DFT results

Within DFT-r2SCAN, the Fe_{Al} defect in zinc blende aluminum monophosphide is found to have a distance between Fe and its nearest neighbor P in the 0 charge state of 2.35 angstrom, a displacement of Fe from the lattice site in charge state 0 of 0.02 angstrom, a distance between Fe and its nearest neighbor P in the -1 charge state of 2.35 angstrom and a displacement of Fe from the lattice site in charge state -1 of 0.02 angstrom. Within DD-RSH-CAM, the Fe_{Ga} defect in GaP (gallium monophosphide) is found to have a distance between Fe and its nearest neighbor P in the 0 charge state of 2.38 angstrom, a displacement of Fe from the lattice site in charge state 0 of 0.04 angstrom, a distance between Fe and its nearest neighbor P in the -1 charge state of 2.38 angstrom and a displacement of Fe from the lattice site in charge state -1 of 0.03 angstrom.